Calculated properties

Q: What does HSE06 hybrid DFT give for an As_{B}-As_{B} pair in zinc-blende BAs (in its lowest form at each charge) (remark: it may have changed its form; not checked against measurements)?
A: The E_v-referenced +1/0 charge-state transition energy at -2% biaxial strain in the (001) plane, most favourable orientation is 0.828 eV and the E_v-referenced +1/0 charge-state transition energy at +2% biaxial strain in the (001) plane, most favourable orientation is 0.755 eV.